DFT results

scalar-relativistic r2SCAN run on pair of neutral Br and Pt atoms in vacuum, lowest state identified, negative values mean the platinum end is negative finished: dipole moment at a separation of 0.35 Å = -3.43 D, dipole moment at a separation of 0.4 Å = -4.18 D, dipole moment at a separation of 0.45 Å = -2.21 D, dipole moment at a separation of 0.5 Å = 0.07 D, dipole moment at a separation of 0.6 Å = 2.49 D, dipole moment at a separation of 0.7 Å = 2.35 D
HSE06 ΔSCF on r2SCAN+rVV10 geometries run on clean (0001) face of Al2O3 in the alpha phase, Cl atom (bonded to Si, and to Al of the surface; one of 2 alike) of intact adsorbed Si2Cl6, surface concentration Γ = 0.73 nm⁻² (remark: its lab check passed, but had no case like this; at best metastable, as a reacted form is lower) finished: BE(Cl 2p3/2) relative to E_vac of the surface prior to adsorption (single-line experimental calibration) = 206.62 eV
RPBE//rev-vdW-DF2 run on CH4/Mo(110) (remark: the same calculation in rev-vdW-DF2 missed its lab check) finished: adsorption energy E_ads (negative = bound) = 0.08 eV
harmonic transition-state theory on optB88-vdW//rev-vdW-DF2 run on reaction Cu(C2H5)* → Cu* + C2H5* on Al-terminated θ-CuAl2(001) (remark: the same calculation in rev-vdW-DF2 missed its lab check on barriers) finished: 200 °C forward rate constant, log10(k/s⁻¹) = 9.0, 300 °C forward rate constant, log10(k/s⁻¹) = 9.5, 400 °C forward rate constant, log10(k/s⁻¹) = 9.9
RPBE on rescaled rev-vdW-DF2 geometries run on Ni substituting for one Si atom at a depth of 0.6 Å in Co/Si-terminated CoSi(100) (remark: the same calculation in rev-vdW-DF2 missed its lab check on pure metals) finished: segregation energy relative to the equivalent site 4.4 Å below the surface (negative if this site is favored) = -0.10 eV
HSE06 on r2SCAN geometries run on a-InZnO (In:Zn = 1:2), In atom (neighbours O at 2.10, 2.11, 2.17, 2.19 and 2.20 Å; nearest metal Zn at 2.90 Å; 5.07 Å from the defect) at an O vacancy (charge +1; the missing O was bonded to 1 In and 3 Zn; nearest metals Zn at 1.9 Å, Zn at 2.5 Å, In at 2.5 Å, Zn at 2.7 Å and Zn at 3.0 Å) (remark: a learned potential made the glass; this form is never the stable one in HSE06) finished: N_s↑ − N_s↓ in the atom's PAW sphere = 0.001 electrons, n_p↑ − n_p↓ within the atomic PAW sphere = 0.001 electrons, d spin density integrated over the atom's PAW sphere = 0.001 electrons
RPBE//rev-vdW-DF2 run on P2_ad → 2 P_ad step on the Si-terminated IrSi(011) slab (bulk cell with b < a < c) finished: E_a from the adsorbed reactant = 0.87 eV
RPBE//rev-vdW-DF2 run on HCHO adsorbed on the Ru(0001) surface with 1.9 preadsorbed EtCp ligands per nm², surface cell area 1.59 nm² (remark: the same calculation in rev-vdW-DF2 missed its lab check on clean surfaces) finished: adsorption energy E_ads (negative = bound) = -0.48 eV
scalar-relativistic r2SCAN run on pair of neutral Mg and Co atoms in vacuum, lowest-energy spin-unrestricted solution found finished: net number of unpaired spins at a separation of 2.2 Å = 3
rev-vdW-DF2 run on atomic Mo surface species on the Si-terminated (110) face of Mo5Si3 (remark: this method missed its lab check) finished: formation energy relative to the Mo bulk phase = 1.62 eV
r²SCAN run on ZnO (P63mc) with Ga on 1.39% of the Zn sites (5.9×10²⁰ cm⁻³), periodic array of neutral dopants, at the undoped r2SCAN lattice, no spin-orbit coupling (remark: not checked against measurements) finished: ratio of free-electron concentration to dopant concentration = 1
HSE06-D3(BJ)//r2SCAN+rVV10 run on aminated monoclinic HfO2(001), with 3.8 bridging NH2 and 3.8 bridging OH per nm², etch step *Hf + *OH + HF(g) + NH3(g) → *Hf-F + H2O(g) + NH3(g) (HF turning OH into H2O, with NH3 as the proton's relay), 1.06 nm² cell (remark: not checked against measurements; the barrier may be largely the molecule's release from another site; the surface is metastable, as it has a lower form) finished: activation energy E_a, referenced to the adsorbed state = 0.65 eV, transition-state energy vs. reactants at infinite separation = -1.10 eV
r²SCAN run on a-GaZnO (Ga:Zn = 2:1), O atom (neighbours Ga at 1.82 Å (which has 4 O), Ga at 1.84 Å (3 O), Zn at 2.03 Å (4 O); 3.14 Å from the defect) at an O vacancy holding one H (charge 0; as H on metal; the missing O was bonded to 3 Ga; nearest metals Ga at 1.6 Å, Ga at 1.9 Å, Ga at 2.1 Å, Ga at 3.6 Å and Ga at 3.6 Å) (remark: not checked against measurements; a learned potential made the glass; this form is never the stable one in HSE06) finished: ¹⁷O Fermi contact term = -29.0 MHz, ¹⁷O hyperfine coupling A_xx (smallest-magnitude principal value) = -19.1 MHz, ¹⁷O HFC tensor principal value of intermediate magnitude = -19.5 MHz, ¹⁷O hyperfine tensor eigenvalue of greatest magnitude = -48.3 MHz
PBE0-D3(BJ)//ωB97X-D3(BJ) run on gas-phase ion-pair formation e⁻ + NiF(dmap) → Ni(dmap)⁺ + F⁻ + e⁻, dmap: 1-dimethylamino-2-propoxo (remark: not checked against measurements) finished: reaction threshold energy from thermochemistry at 0 K = 8.32 eV
PBEsol run on CrB-type VB (remark: not checked against measurements) finished: electron-phonon coupling strength λ = 0.184, λ_tr (∥ a) = 0.180, λ_tr along the b axis = 0.188, transport EPC constant λ_tr (c axis) = 0.184, Allen-Dynes logarithmic average phonon frequency = 43.1 meV
PBEsol run on planar-constrained hexagonal h-ZnO with 25% of the cations replaced by Mg, σ = 0, single SQS configuration, Zn36Mg12O48 (remark: not checked against measurements) finished: a-axis lattice constant = 3.437 Å, cell length c = 4.391 Å
ωB97M-V without VV10//ωB97X-D3(BJ) run on gaseous Y(iPr-fmd), name: (N,N'-diisopropylformamidinato)yttrium finished: permanent electric dipole moment = 3.37 D
r2SCAN+rVV10 run on polar orthorhombic (Pca21) Hf0.5Zr0.5O2 with La on 12.5% of the cation sites and Ta on 12.5% of the cation sites, stress-free, one quasi-random Hf12Zr12La4Ta4O64 cell (remark: the polar phase is strongly distorted) finished: density = 8.138 g/cc, effective infrared-active mode frequency = 223 cm-1
HSE06 on r2SCAN geometries run on amorphous In-Ga-Zn oxide (In:Ga:Zn = 2:3:1), In atom (neighbours O at 2.01, 2.02, 2.11 and 2.16 Å; nearest metal Ga at 3.34 Å; 4.11 Å from the defect) at an O vacancy (charge +1; the missing O was bonded to 1 In and 2 Ga; nearest metals Ga at 1.7 Å, In at 2.1 Å, Ga at 2.3 Å, Ga at 3.2 Å and Ga at 3.7 Å) (remark: a learned potential made the glass; this form is never the stable one in HSE06) finished: N_s↑ − N_s↓ in the atom's PAW sphere = 0.002 electrons, n_p↑ − n_p↓ within the atomic PAW sphere = 0.001 electrons, d spin density integrated over the atom's PAW sphere = 0.000 electrons
r²SCAN run on Cl interstitial in amorphous In-Ga-Zn-O (In:Ga:Zn = 1:4:1), averaged over sites, Fermi level at E_C, chemical potential from ½Cl2 (remark: a learned potential made the glass; not checked against measurements) finished: energy required to form the defect in charge state -1 = -0.92 eV
ωB97M-V//ωB97X-D3(BJ) run on gas-phase dissociative attachment (e + Rh(OH)2 → OH + Rh(OH)⁻) (remark: not checked against measurements; a ground state's spin is unsure; spin-contaminated) finished: reaction threshold energy from thermochemistry at 0 K = 2.29 eV
rev-vdW-DF2 run on SiF3N(CH3)2(a) → SiF2N(CH3)2(a) + F(a) on the Si-terminated (112) face of the tetragonal polymorph of MoSi2 finished: length of the breaking Si-F bond in the transition state = 1.88 Å, TS imaginary mode frequency with a frozen slab (absolute value) = 93 cm-1, transition-state net Bader charge of the adsorbate = -0.90 e, zero-point vibrational energy correction to the forward reaction barrier = -0.03 eV
rev-vdW-DF2 on r2SCAN+rVV10 geometries run on one Ga atom on a free-standing octahedral (1T) ZrS2 monolayer missing one S atom from its upper face (remark: not checked against measurements) finished: through-layer migration barrier for an atom landing on the upper face, relative to its landing site = 2.33 eV, penetration barrier from below, relative to the landing site = 2.37 eV
rev-vdW-DF2 run on reaction Rh(chd)* → Rh(cyclo[CH2CHCHCHCHCH])* + H* on Rh(111), chd: 1,3-cyclohexadiene (remark: this method missed its lab check) finished: E_a from the adsorbed reactant = 0.58 eV